With GGA-PBE, we obtain for SiO2 (P6222) (remark: doubtful: it includes the strain energy of another functional's geometry) an energy relative to the Ima2 structure of 4.66 meV/atom. With GGA-PBE, we obtain for beta-quartz GeO2 (No. 180) (remark: doubtful: it includes the strain energy of another functional's geometry) an energy relative to the Ima2 structure of 58.59 meV/atom. Calculations on Ca2In2O5 (No. 25) with LDA yield an energy relative to the Ima2 structure of 81.59 meV/atom.